Computed values

monoclinic Cu4Ag2PdIn3Sn2 in Pm (uniaxially strained by +2% along [001]) was studied in HSE12s, where its computed energy band gap equals 0.00 eV.
Within GGA-PBEsol, monoclinic CaFeOTe in P21/m (-2% isotropic strain within the (001) plane) is found to have a magnetic moment of 0.00 μB/atom.
Within PET-OMat-S (machine-learned potential), chalcopyrite ZnSnAs2 (-1.5% isotropic strain within the (001) plane) is found to have a strain-induced change in total energy of 2.762 meV per atom and a mean biaxial stress (tension positive) of -1.164 GPa.
Within MACE-MPA-0 (machine-learned potential), monoclinic CrRu2Ir6 in C2/m (+0.8% isotropic strain within the (001) plane) is found to have an average volume per atom of 14.2 Å³/atom.